bare Si(100), with buckled dimers (p(2×2)) versus amorphous Si2N2O with 1.7 NH2, 3.4 OH and 3.4 NH per nm², initial uptake of SnCl4 with no inhibitor, precursor at 10 Pa
functional: transition-state theory on rev-vdW-DF2//r2SCAN+rVV10 (no better than guessing on published processes)
remark: this method missed its lab check on sticking probabilities; first steps on ideal surfaces, not a film's selectivity; one patch of a glass that a learned potential made; the slab has a lower form; this approach missed its lab check on selectivity; uptake on Si2N2O may be too high; uptake on bare Si may be too high
log10 of the ratio of the uptake rate on bare Si to that on Si2N2O at 250 °C: 3.3
log10 of the ratio of the uptake rate on bare Si to that on Si2N2O at 400 °C: 3.5
log10 of the ratio of the uptake rate on bare Si to that on Si2N2O at 550 °C: 3.7